Computed values

triclinic ordered TaSb0.25As1.75 (#1) was studied in PET-MAD-S 1.6 (machine-learned potential), where its S-wave velocity of the polycrystalline material equals 2.774 km s⁻¹ and its Debye temperature derived from elastic moduli equals 344.4 K. orthorhombic Sm6ZnCu2Al3 (#65) was studied in PET-OMat-S (machine-learned potential), where its S-wave velocity of the polycrystalline material equals 1.847 km s⁻¹ and its Debye temperature derived from elastic moduli equals 213.9 K. monoclinic Li2Pb2Se3 (#12) was studied in DFT (PBEsol), where its S-wave velocity of the polycrystalline material equals 1.546 km s⁻¹ and its Debye temperature derived from elastic moduli equals 175.3 K. AuHg2BSe2S2 (Pmn21) was studied in DFT (PBEsol), where its S-wave velocity of the polycrystalline material equals 1.573 km s⁻¹ and its Debye temperature derived from elastic moduli equals 188.5 K. Within MACE-MPA-0 (machine-learned potential), monoclinic Y3Zn2CdIn6 (#12) is found to have a S-wave velocity of the polycrystalline material of 2.204 km s⁻¹ and a Debye temperature derived from elastic moduli of 253.6 K. tetragonal InAl2PAs2 (#119) was studied in DFT (PBEsol), where its S-wave velocity of the polycrystalline material equals 2.955 km s⁻¹ and its Debye temperature derived from elastic moduli equals 341.8 K. Within DFT (PBEsol), monoclinic KRbLaYS4 (#10) is found to have a S-wave velocity of the polycrystalline material of 2.649 km s⁻¹ and a Debye temperature derived from elastic moduli of 290.2 K. Within DFT (PBEsol), BeZnS2 (Pmn21) is found to have a S-wave velocity of the polycrystalline material of 3.678 km s⁻¹ and a Debye temperature derived from elastic moduli of 478.1 K. Within PET-OMat-S (machine-learned potential), BaCaMo2O8 (I-4) is found to have a S-wave velocity of the polycrystalline material of 2.282 km s⁻¹ and a Debye temperature derived from elastic moduli of 305.8 K. Within DFT (PBEsol), AlBPSb (P3m1) is found to have a S-wave velocity of the polycrystalline material of 3.781 km s⁻¹ and a Debye temperature derived from elastic moduli of 465.4 K. Within DFT (PBEsol), monoclinic Ca2AlIn3O8 (#6) is found to have a S-wave velocity of the polycrystalline material of 2.824 km s⁻¹ and a Debye temperature derived from elastic moduli of 402.1 K. Within PET-OMat-S (machine-learned potential), triclinic Cd2SnSiAsSb3 (#1) is found to have a S-wave velocity of the polycrystalline material of 1.932 km s⁻¹ and a Debye temperature derived from elastic moduli of 202.1 K.